First-principles data

- RhSn2 (space group I4/mcm), r2SCAN structure: r²SCAN+SOC + Boltzmann transport with a constant relaxation time (remark: the same calculation in r2SCAN missed its lab check on Hall coefficients for a constant mean free path) ordinary Hall coefficient R0 at 295 K in a weak field parallel to a (negative for electron-like carriers) 3.83 ×10⁻¹⁰ m³/C, low-field ordinary RH (295 K, H ∥ c) -0.269 ×10⁻¹⁰ m³/C, ordinary Hall coefficient R0 in the weak-field limit at 295 K, averaged over directions (negative for electron-like carriers) 2.47 ×10⁻¹⁰ m³/C
- bare Ru(0001), reaction [CH3O3S]* + Ru(tmm)(CO)3 → [CH3O3S]Ru(tmm)(CO)2* + CO (Ru(tmm)(CO)3 = tricarbonyl(trimethylenemethane)ruthenium) at a full inhibitor layer of methanesulfonic acid (bound by MeSO3H → CH3SO3* + ½ H2; 5.7 per nm²), less one molecule per cell,, 1.57 nm² cell, gas at 10 Pa: transition-state theory on rev-vdW-DF2//r²SCAN+rVV10 (remark: not checked against measurements; with estimated vibrations) log10 of the site-normalized net reaction rate in s⁻¹ at 150 °C, with competing channels neglected -12.4, log10 of the site-normalized net reaction rate in s⁻¹ at 250 °C, with competing channels neglected -10.3, log10 of the site-normalized net reaction rate in s⁻¹ at 350 °C, with competing channels neglected -8.8
- AlMe2Cl adsorbed on Ir(111), with a quarter layer of O in fcc hollows (2×2), coverage 0.98 per nm², reacted: split into AlCH3Cl (on Ir and O) and CH3 (on O), 1 Al-C bond opened: vdW-DF2 (remark: not checked against measurements; counts from the monomer, though the vapour can be largely dimers; other products may be lower) reactive adsorption energy relative to the gas-phase molecule (negative = exothermic) -1.96 eV
- low-density amorphous InGaZnO4 (4.75 g/cm³), Zn atom (bonded to 3 O and 1 H; to 4 O without the defect; 1.94 Å from the defect) at an O vacancy holding one H (charge +1; as H on metal; the missing O was bonded to 1 Ga and 2 Zn; nearest metals Ga at 1.8 Å, Zn at 2.1 Å, Zn at 2.8 Å, In at 3.1 Å and Ga at 3.7 Å): r²SCAN (remark: not checked against measurements; a learned potential made the glass; without the cell's charged background, about 0.2 eV higher per unit of positive charge; with the core hole its sign may differ) Zn 1s BE shift (initial state only) vs. mean Zn BE of the defect-free film 0.85 eV, initial-state contribution to the Zn 1s binding energy shift, referenced to the same atom with no defect present 1.01 eV
- H-passivated Si(100)-2×1 with each dimer atom bonded to one H, PH3 adsorbed, surface cell area 1.18 nm², p = 10 Pa: transition-state theory on optB88-vdW//r²SCAN+rVV10 (remark: not checked against measurements) base-10 logarithm of the equilibrium fractional coverage of the intact adsorbate at 250 °C, without reactions -8.3
- amorphous phase of In-Ga-Zn-O with 1:2:1 cation stoichiometry, Ga atom (bonded to 5 O at 1.85 to 2.13 Å), defect-free, melt-quenched sample 4: r²SCAN with semicore states (remark: such values missed their lab check; a learned potential made the glass) C_Q (e²qQ/h) of ⁷¹Ga 22.4 MHz
- bare Mo(110), F atom (in C4F4; bonded to C, and to Mo of the surface; one of 2 alike) of reacted hexafluorobutadiene (split into C4F4 (on Mo) and 2 × F (on Mo)), coverage 0.89 per nm²: PBEsol ΔSCF on r²SCAN+rVV10 geometries (remark: not checked against measurements; other products may be lower) F 1s binding energy shift relative to F bonded to C in gas-phase C4F6 (1.31 Å from its heavy neighbor), with the adsorbate-free surface's work function added -4.70 eV
- gaseous SF2⁻, doublet, anion of: sulfur difluoride: ωB97X-D3(BJ) central atom–ligand distance d(S–F) 1.828 Å, angle F-S-F 178 deg